Simulation summary

| compound | symmetry | case | functional | remark | result | expt. |
|---|---|---|---|---|---|---|
| ordered Zr0.5Ti1.5Ge | I4mm, no. 107 | - | DFT-PBEsol | - | DOS near EF (about ±0.2 eV) 0.925 states/eV per atom; arithmetic mean of the Voigt and Reuss shear moduli 62.75 GPa; VRH Young's modulus 163.0 GPa; C11 176.9 GPa; C12 131.2 GPa; C13 80.27 GPa | - |
| tialite (aluminum titanate) | - | point defect Ru_Ti, 16.7% Ru doping | DFT-PBEsol | - | net magnetic moment of the simulation cell (spin only) 2 μB | - |
| CoPt | P4/nmm | (001) surface, 14.4 Å film | hybrid DFT (HSE06) | doubtful: it includes the strain energy of another functional's geometry | surface energy per unit area 0.9 J/m² | - |
| ScTeI | Pmmn, no. 59 | atomically thin sheet, N = 3 layers | rVV10 | - | cleavage energy Ecl 0.3 J/m² | - |
| Hf5In2 | - | thin film exposing the (100) face, around 13 Å thick, {211} surface in the parent cubic setting | hybrid DFT (HSE06) | - | calculated band gap 0.0 eV | - |
| WSi4C5 | P3m1, no. 156 | point defect Ge_Si (site 2 of 4), 1 in every 16 substituted | DFT (r2SCAN) | - | unit-cell parameter a 3.097 angstrom; c-axis lattice parameter 13.16 angstrom; ⟨dNN⟩ (dopant site, 4-fold coordination) 1.954 angstrom; ΔV_atom/V_atom 0.716 % | - |
| arsenic triselenide | C2/m, no. 12 | point defect Ru_As (6-fold site), 1 in every 12 substituted | HSEsol | doubtful | calculated maximum bandgap in the neighbourhood of the Fermi energy 0.654 eV; calculated E_LUMO − E_HOMO 0.654 eV; net magnetic moment of the simulation cell (spin only) 1 μB; largest on-site spin moment 0.596 μB | undoped As2Se3 (amorphous): optical gap = 1.76 eV (298 K, Tauc gap) |
| Nb12MoAl3 | Pmmm, no. 47 | point defect Hg_Al (site 1 of 2), 1 in every 6 substituted | r2SCAN+SOC | - | DOS near EF (about ±0.4 eV) 0.922 states/eV per atom | - |
| Co6HfZr2Si6 | Fmmm, no. 69 | - | r2SCAN+rVV10 | - | volume per atom 13 Å^3/atom | - |
| K4H4Se2Mo5O23 | C2, no. 5 | - | DFT-PBEsol | - | unit-cell parameter a 19.54 angstrom; b-axis lattice constant 10.15 angstrom; c-axis lattice parameter 11.80 angstrom; lattice angle β of the conventional cell 108.1 ° | - |
| HfZrPtSe6 | Cm, no. 8 | - | DFT (r2SCAN) | doubtful: it includes the strain energy of another functional's geometry | formation energy from the elements -1.1 eV/atom | - |
| Si5C | P-6m2, no. 187 | point defect O_C, 25% O doping | DFT (LDA) | - | DOS near EF (about ±0.4 eV) 0.139 states/eV per atom | - |